DFT results

## diamond cubic Si, Ga-Te pair (Ga_Si–Te_Si), net magnetization 0 μB (q = +1), 1 μB (q = 0)
HSE06 results
remark: depends on the cell's size; such values missed their lab check
emission FWHM at 0 K for hole capture in charge state 0: 0.05 eV

## amorphous In-Ga-O with In:Ga = 2:1, In atom (bonded to 5 O; to 6 O without the defect; 2.11 Å from the defect) at an O vacancy (charge 0; the missing O was bonded to 2 In and 2 Ga; nearest metals In at 1.7 Å, Ga at 1.7 Å, In at 2.1 Å, Ga at 2.9 Å and Ga at 3.6 Å)
LAK on r2SCAN geometries results
remark: such values missed their lab check, which had only other elements; a learned potential made the glass; includes a lasting rearrangement of the glass
quadrupole coupling constant C_Q of ¹¹⁵In: 244 MHz

## (Be, Ti)-codoped w-AlN with Be on 8.33% and Ti on 8.33% of cation sites, zero external stress, single Al40Be4Ti4N48 SQS cell, concerted ferroelectric switching via layered hexagonal geometry
PBEsol results
remark: the same calculation in r2SCAN+rVV10 missed its lab check; real films switch at far lower fields
theoretical intrinsic coercivity from the steepest slope of the polarization-reversal path, forward: 17.9 MV/cm
backward intrinsic coercive field (maximum-slope estimate from the switching path): 17.7 MV/cm

## zinc-blende AlAs (F-43m), C on As's site next to interstitial H, charge -2, C2v symmetry, local vibrational mode: the 11th highest of 14, mostly of atoms other than the defect's H and C, in a phonon gap
r2SCAN results
remark: its lab check passed, but had no case like this
harmonic vibrational frequency: 284 1/cm